DFT results

According to r²SCAN, double perovskite Cs2InSbCl6 has a quadrupole coupling of ¹²¹Sb of 0.00 mm/s.